First-principles data

formula & system & theory & atomic volume [Å³/atom] \\
\hline
NaCl-type hafnium carbide & uniaxial strain ∥ [001]: +2% & TPSS & 12.7 \\